1. low quartz (SiO₂), vanadium on the Si site, charge 0, spin 1/2, about C2 symmetry, nucleus: O with 1 Si at 1.61 Å and 1 V at 1.77 Å, 1.77 Å from the atom with the most spin, mean of 2 alike: PBEsol on HSE06 geometries ¹⁷O Fermi contact term 5.54 MHz, axial component of the ¹⁷O hyperfine tensor, (A∥ − A_iso)/2 -6.12 MHz, ¹⁷O nuclear quadrupole coupling e²Qq/h -3.28 MHz, Voronoi spin population of the atom 0.028 electrons